Calculated properties

According to TASK, indium vacancy with 3 incorporated hydrogen atoms near the interface of amorphous HfO₂ on amorphous In₂O₃ (within non-crystalline In₂O₃, 3.0 Å from interface no. 1) (remark: one site in one model; a metastable level in HSE06; the glass itself may hold the carrier; the same calculation in HSE06 missed its lab check) has a transition level above valence band of amorphous In2O3 (+3/+2) of 0.01 eV and a transition level above valence band of amorphous In2O3 (+2/+1) of 0.94 eV.